Computed values

r²SCAN+rVV10 run on bare Cu(111), reaction SiH4 → SiH3* + H* (dissociative adsorption), 0.88 nm² cell finished: transition-state interatomic distance of the Si–H bond broken in the reaction = 1.89 Å, lower bound on the imaginary vibrational wavenumber of the transition state = 441 1/cm
ωB97X-D3(BJ) run on gaseous AsH2(tBu)⁺, doublet, cation of: (tert-butyl)arsine finished: center–ligand internuclear distance R(As–H) = 1.504 Å, center–ligand internuclear distance R(As–C) = 1.974 Å, bond angle ∠(C–As–H) = 112 deg, H–As–H valence angle = 105 deg
harmonic transition-state theory on optB88-vdW//rev-vdW-DF2 run on bond scission of adsorbed MoN(CO) that gives Mo(CO)* and N* on molybdenum (110) (remark: the same calculation in rev-vdW-DF2 missed its lab check on barriers) finished: log10 of the forward rate coefficient in s⁻¹ at 200 °C = 6.3, log10 of the forward rate coefficient in s⁻¹ at 300 °C = 7.4, log10 of the forward rate coefficient in s⁻¹ at 400 °C = 8.2, 300 °C reverse rate constant per site at unit coverages, log10(k/s⁻¹) = 11.0
ωB97M(2)//PBE0-D3(BJ) run on gas-phase reaction PdCl2 → PdCl + Cl (remark: not checked against measurements; spin-orbit coupling is treated only roughly) finished: enthalpy of bond dissociation at 298 K = 208.1 kJ mol⁻¹
HSE06 on r²SCAN geometries run on gallium zinc oxide (amorphous, 1 Ga per 1 Zn), Zn atom (bonded to 3 O; to 4 O without the defect; 2.64 Å from the defect) at an O vacancy (charge 0; the missing O was bonded to 2 Ga and 2 Zn; nearest metals Zn at 1.7 Å, Ga at 1.8 Å, Ga at 1.8 Å, Zn at 2.6 Å and Zn at 3.1 Å) (remark: such values missed their lab check; a learned potential made the glass) finished: C_Q(⁶⁷Zn) = 53.5 MHz
optB88-vdW//rev-vdW-DF2 run on C2H2 on the Ru/Si-terminated CsCl-type RuSi(110) surface (remark: the same calculation in rev-vdW-DF2 missed its lab check on binding energies) finished: harmonic ΔG_ads at 200 °C, 10 Pa = -0.47 eV, harmonic ΔG_ads at 300 °C, 10 Pa = -0.21 eV, harmonic ΔG_ads at 400 °C, 10 Pa = 0.05 eV
LAK run on Ca2Ag7 (Cmcm), geometry optimized at the r²SCAN level, axis convention b < a < c finished: areal ballistic conductance for transport normal to the (001) plane = 0.468 ×10¹⁵ S/m², areal ballistic conductance for transport normal to the (100) plane = 0.446 ×10¹⁵ S/m², areal ballistic conductance for transport normal to the (010) plane = 0.439 ×10¹⁵ S/m², areal ballistic conductance for transport normal to the (110) plane = 0.444 ×10¹⁵ S/m², areal ballistic conductance for transport normal to the (101) plane = 0.458 ×10¹⁵ S/m², areal ballistic conductance for transport normal to the (011) plane = 0.450 ×10¹⁵ S/m²
r²SCAN + T-matrix and Boltzmann transport run on indium gallium zinc oxide (ZnInGaO4) (R3m), point defect W(Ga), ordered cell, defect charge +3, defect density 1e20 cm⁻³, relaxation time approximation at 300 K, scattering by free carriers not included (remark: this method missed its lab check on dopants that give free carriers; the defect's scattering is probably a little low; the real, disordered material conducts heat much less well) finished: frequency below which phonons carry 50% of the heat = 1.3 THz, phonon mean free path at 50% cumulative thermal conductivity = 250 nm
PBE0-D3(BJ)//ωB97X-D3(BJ) run on gas-phase dissociation ZnEt(OiPr) → ZnEt + OiPr (remark: not checked against measurements) finished: BDE at 0 K = 3.56 eV
ωB97M-V//ωB97X-D3(BJ) run on gas-phase conversion of CuCl to Cu(SiCl3) via silylation by Si2Cl6 with release of SiCl4 (remark: not checked against measurements) finished: ΔrH(298 K) = -42.5 kJ mol⁻¹, ΔG_rxn (100 °C, 1 bar) = -46.6 kJ mol⁻¹, ΔG_rxn (200 °C, 1 bar) = -48.6 kJ mol⁻¹, ΔG_rxn (300 °C, 1 bar) = -50.6 kJ mol⁻¹, ΔG_rxn (400 °C, 1 bar) = -52.8 kJ mol⁻¹
HSE06-D3(BJ)//r²SCAN+rVV10 run on clean Si(001)-2×1, reaction NH3(g) → NH2* + H* (dissociative adsorption; NH2 goes to the Si atom and H to the Ge atom) at the two atoms of one dimer (bare Si and bare Ge), 2.36 nm² cell (remark: not checked against measurements) finished: reactant adsorption energy (negative if bound) = -1.67 eV, product energy referenced to the separated reactants = -1.85 eV
HSE06 on r²SCAN geometries run on non-crystalline In–Ga–Zn oxide with [In]:[Ga]:[Zn] = 5:1:3, In atom (bonded to 5 O at 2.02 to 2.21 Å), quenched sample no. 2, free of defects (remark: such values missed their lab check, which had only other elements; a learned potential made the glass; the sign means little, as η is near 1) finished: ¹¹⁵In quadrupolar coupling constant C_Q = -185 MHz
PBEsol ΔSCF on r²SCAN+rVV10 geometries run on bare Si(100) slab with p(2×2) dimer buckling, B atom (bonded to 3 H, and to 2 Si of the surface) of intact adsorbed BH3, surface coverage 0.85 nm⁻² (remark: its lab check passed, but had no case like this; partly dissociated, with a bond stretched by over 18%) finished: B 1s core ionization energy (relative to the vacuum level of the surface with no adsorbate, calibrated using one experimental peak) = 193.69 eV
r²SCAN-D4//ωB97X-D3(BJ) run on the gas-phase ion-pair formation e⁻ + NEt → CH3CHN⁺ (rearranged) + H⁻ + e⁻, parent molecule: ethylnitrene (remark: not checked against measurements) finished: Eth (thermochemical, 0 K) = 7.26 eV
HSE06 run on alpha-quartz silicon dioxide (P3221), N(O)–F(i) complex, charge +1, spin 1/2, about C1 symmetry, nucleus: O with 2 Si at 1.59 to 1.63 Å, 2.64 Å from the atom with the most spin finished: spin-up minus spin-down p occupation in the atom's PAW sphere = 0.011 electrons
r²SCAN+rVV10 run on ZnTe (F-43m), interstitial Cr (remark: the guest may have taken a host atom's site) finished: minimum Cr–Zn interatomic distance in charge state 0 = 2.49 Å
transition-state theory on r²SCAN+rVV10 (no better than guessing on published processes) run on amorphous MoO3 with 4.1 OH per nm² (a model of molybdenum's native oxide) versus amorphous SiO2 with 4.1 OH per nm², initial uptake of tricarbonyl(trimethylenemethane)ruthenium with no inhibitor, precursor at 10 Pa (remark: this method missed its lab check on sticking probabilities; first steps on ideal surfaces, not a film's selectivity; one patch of a glass that a learned potential made; the reference surface relaxed to a lower form; the slab has a lower form; this approach missed its lab check on selectivity; uptake on oxidised Mo may be too low) finished: log10(rate on oxidised Mo / rate on SiO2) at 150 °C = 2.5
r²SCAN+rVV10 run on P21/c phase of HfO2, film constrained in plane to the (101) net of the polar phase, biaxially strained by -1%, in its own energetically favored orientation (remark: not checked against measurements; the monoclinic phase is strongly distorted; functionals disagree widely) finished: εr^S (static, mean) = 48.2, static permittivity normal to the film (at fixed strain, with its long axis at about 45° to the film's normal, its twofold axis in the film's plane and the normal within its acute angle) = 31.0, minimum principal static dielectric constant (clamped, constant strain) = 15.7, middle principal static relative permittivity at fixed strain = 26.2, highest principal component of the static clamped-strain permittivity = 102.8
optB88-vdW//rev-vdW-DF2 run on dissociation of adsorbed SiCl2I into SiClI* and Cl* on Si-terminated NiSi2(111) (remark: not checked against measurements) finished: energy change of the surface reaction, each species adsorbed on its own = 0.00 eV
r²SCAN-D4//ωB97X-D3(BJ) run on the gas-phase dissociative electron attachment e⁻ + SiH2(SiMe3) → SiH(SiMe3) + H⁻ (remark: not checked against measurements) finished: Eth (thermochemical, 0 K) = 2.71 eV
harmonic transition-state theory on rev-vdW-DF2 run on O2* → 2 O* on Ni(111) (remark: this method missed its lab check on barriers; it probably has a faster way to split) finished: log10 of the forward rate coefficient in s⁻¹ at 200 °C = 12.4, log10 of the forward rate coefficient in s⁻¹ at 300 °C = 12.4, log10 of the forward rate coefficient in s⁻¹ at 400 °C = 12.5, 300 °C reverse rate constant per site at unit coverages, log10(k/s⁻¹) = -15.4, log10 of the probability of reaction per surface impingement from the gas at 300 °C = 0.0
detailed balance with unit sticking on optB88-vdW//rev-vdW-DF2 run on SiCl3I adsorbed on Si-terminated NbSi2(10-12) (remark: the same calculation in rev-vdW-DF2 missed its lab check on binding energies) finished: log10 of the desorption rate constant in s⁻¹ at 200 °C = 10.6, log10 of the desorption rate constant in s⁻¹ at 300 °C = 11.5, log10 of the desorption rate constant in s⁻¹ at 400 °C = 12.2
r2SCAN run on ruthenium metal (Ru) (P63/mmc), free-standing (10-10) slab, 2.35 nm thick,, 20-atomic-layer slab, Ru-terminated on both sides with an unrelaxed first interlayer spacing of 0.78 Å (remark: magnetic here, unlike the bulk, perhaps spuriously; functionals differ widely on its moments) finished: electronic density of states at the Fermi energy, N(EF) = 0.831 states/(eV atom)
HISS run on Ga vacancy containing extra H near the interface of amorphous HfO2 on amorphous InGa3Zn2O8, at a depth of 3.0 Å in amorphous InGa3Zn2O8 from interface 1 (remark: one site in one model; a metastable level in HSE06; the passivant doesn't stay bonded at the defect; includes a wider rearrangement of the stack; its depth differs with its charge; the same calculation in HSE06 missed its lab check) finished: +1/0 CTL referenced to the VBM of amorphous InGa3Zn2O8 = 2.47 eV
PBE0-D3(BJ)//ωB97X-D3(BJ) run on gas-phase reaction Al(CH3)3 + Si(NH2)4 → Al(CH3)2(NH2) + Si(CH3)(NH2)3, second reactant: a molecular model of an amino group; surface modeled: silicon nitride (remark: not checked against measurements) finished: enthalpy of activation at 298 K (singlet pathway, from separated reactants) = 21.8 kJ mol⁻¹
HSE06 run on hexagonal lanthanum(III) oxide, point defect Al(La), charge -1, spin 1/2, about Cs symmetry, nucleus: La with 7 O at 2.34 to 2.77 Å, 4.09 Å from the atom with the most spin, mean of 2 alike (remark: hardly checked against measurements for such a metal; the cell is far too small for this state; the orbital term is left out, and may be large; the isotropic part lacks core polarization) finished: ¹³⁹La isotropic hyperfine coupling constant = 12.9 MHz, axial component T of the ¹³⁹La A-tensor (A∥ = a_iso + 2T) = -0.23 MHz
r2SCAN run on non-crystalline In–Ga–Zn oxide with [In]:[Ga]:[Zn] = 1:2:1, O atom (bonded to 1 In and 2 Ga; 2.78 Å from the defect) at an O vacancy (charge 0; the missing O was bonded to 1 In, 2 Ga and 1 Zn; nearest metals Ga at 1.6 Å, In at 1.7 Å, Ga at 2.5 Å, Zn at 2.6 Å and In at 3.8 Å) (remark: not checked against measurements; a learned potential made the glass; with the core hole its sign may differ) finished: O 1s BE shift (initial state only) vs. mean O BE of the defect-free film = -0.41 eV, O 1s binding energy shift in the initial-state approximation, relative to the same atom without the defect = -0.05 eV
r2SCAN run on non-crystalline In–Ga–Zn oxide with [In]:[Ga]:[Zn] = 3:1:2, Zn atom (bonded to 4 O at 1.89 to 2.02 Å), quenched sample no. 1, free of defects (remark: such values missed their lab check; a learned potential made the glass) finished: C_Q(⁶⁷Zn) = 17.9 MHz, EFG asymmetry parameter η = 0.19
PBEsol on r²SCAN+rVV10 geometries run on ferroelectric o-phase (Pca21) Hf0.5Zr0.5O2 (111) layer between two grounded Ru (0001) contacts, 6 cation planes thick, ordered alloy, hcp Ru strained to fit the film, abrupt single-domain model, polarization counted from cubic fluorite, with 1/2 O removed for each outermost cation at its top interface, polarized toward the top interface (remark: the same calculation in HSE06 missed its lab check) finished: electron Schottky barrier height with polarization pointing away from the interface = 1.49 eV, electron barrier Φe at the interface with positive bound polarization charge = 1.35 eV, p-type SBH (polarization away from the interface) = 2.53 eV, hole Schottky barrier height with polarization pointing toward the interface = 2.67 eV
PBE0-D3(BJ)//ωB97X-D3(BJ) run on the gas-phase dissociative electron attachment e⁻ + ZnCl(NiPr2) → Zn(NiPr2) + Cl⁻ (remark: not checked against measurements) finished: Eth (thermochemical, 0 K) = 1.11 eV
r²SCAN+rVV10//rev-vdW-DF2 run on MoOBr2 adsorbed on the (110) facet of tetragonal-phase MoSi2 terminated by molybdenum and silicon (remark: the same calculation in rev-vdW-DF2 missed its lab check) finished: chemisorption or physisorption energy (negative if bound) = -4.87 eV, energy of formation from Mo(s), HBr(g), H2O(g) and H2(g) = -4.08 eV
PBE0-D3(BJ)/SMD//B3LYP-D4 run on transformation of W(O)2(OH)(OW(O)2(OH)) into W(O)2F(OH) and W(O)2(OH)2 by reaction with HF under aqueous conditions, undissociated solutes at 1 mol L⁻¹ in pure water, no explicit solvent molecules (remark: checked against only a few measurements; the continuum hydrates HF too weakly) finished: change in Gibbs energy on reaction at 25 °C = -7.8 kJ mol⁻¹